Compound & Space group & Case & Theory & Remark & Result \\
\hline
Sc$_{3}$TiN$_{4}$ & Pm$\bar{3}$m, cubic & - & WC & - & density of electronic states g(E) within roughly 0.4 eV on either side of the Fermi level 0.162 states/eV per atom \\
RuNi$_{2}$Si$_{6}$ & Immm, orthorhombic & - & RPBE & doubtful: it includes the strain energy of another functional's geometry & formation energy -0.30 eV atom⁻¹ \\
Hf$_{2}$GaSb$_{3}$ & P$\bar{4}$m2, tetragonal & neutral boron in an interstitial position (B$_{\mathrm{i}}$), periodic cell with 24 atoms & GGA-PBEsol & - & max. displacement of host atoms 0.285 Å \\
MoSeTe & Pnma, orthorhombic & - & HSE & - & calculated E$_{g}$^dir 1.474 eV \\
MgPb$_{2}$ (11$\bar{2}$0) surface & P$\bar{6}$m2, hexagonal & 6.9 Å thin film & GGA-PBEsol & - & vacuum work function 3.57 eV \\
Na2CrO4 & Cmcm & N substituting for O (3-fold site), 12.5% N & r²SCAN & - & total magnetization of the cell 1 Bohr magnetons; largest on-site spin moment 0.515 Bohr magnetons \\
CaCd$_{2}$C$_{3}$N$_{6}$ & C2/m, monoclinic & - & r²SCAN & - & hole eff. mass (directional harmonic avg.) 1.351 m0 \\
LiCu$_{3}$Al$_{4}$O$_{8}$ & C2, monoclinic & lead substitutional on aluminum (Pb$_{\mathrm{Al}}$) (site 1 of 3), sublattice concentration 1/8 & GGA-PBEsol & - & total magnetization of the cell 1 Bohr magnetons; largest on-site spin moment 0.342 Bohr magnetons \\
CdZn$_{3}$O$_{4}$ & P3m1, trigonal & aluminum substitutional on zinc (Al$_{\mathrm{Zn}}$) (site 1 of 3), doped with 16.7% aluminum & GGA-PBE & - & a-axis lattice constant 3.299 Å; c lattice constant 11.44 Å; ⟨d⟩ from the doped site to its 4 NNs 1.897 Å; atomic volume change ΔΩ/Ω$_{0}$ 0.011 % \\
hexagonal gallium telluride & - & sheet, 2L & r²SCAN+D3(BJ) & - & electron affinity 3.91 eV \\
Ga$_{6}$Te$_{3}$SeS$_{2}$ & - & sheet & HSE & doubtful & ionization energy 5.37 eV \\
Mo4S3Se4Te & Pm & P substituting for Se (site 4 of 4), 1 in 8 & GGA-PBE & - & calculated widest gap in the density of states around E$_{F}$ 0.263 eV; calculated E$_{gap}$ (HOMO-LUMO) 0.000 eV \\
W$_{6}$Mo (110) surface & C2/m, monoclinic & 8.6 Å thin film & GGA-PBEsol & - & average nearest-neighbor distance 2.612 Å; geometric slab thickness excluding atomic radii 7.647 Å; closest atom–atom distance 2.520 Å \\
Na$_{3}$Sc$_{3}$Ag$_{6}$As$_{4}$P$_{2}$ & P321, trigonal & neutral arsenic vacancy (V$_{\mathrm{As}}$) (next to 6 Ag and 3 Na), periodic cell with 36 atoms & LDA & doubtful & total magnetization of the cell 0.972 Bohr magnetons; largest on-site spin moment 0.082 Bohr magnetons \\
Li$_{2}$Zn$_{2}$PAs & R3m, rhombohedral & neutral lithium vacancy (V$_{\mathrm{Li}}$) (10-fold site), biaxial ε$_{∥}$ = +1.2% in (0001) ({111} in cubic indices), 24 atoms/cell & GGA-PBE & doubtful & total magnetization of the cell 0.263 Bohr magnetons; largest on-site spin moment 0.019 Bohr magnetons \\
Al$_{4}$AsP$_{3}$ & P$\bar{4}$3m, cubic & - & HSE & doubtful: it includes the strain energy of another functional's geometry & AlAs–AlP mixing energy (F$\bar{4}$3m endmembers as reference) 6.721 meV per atom \\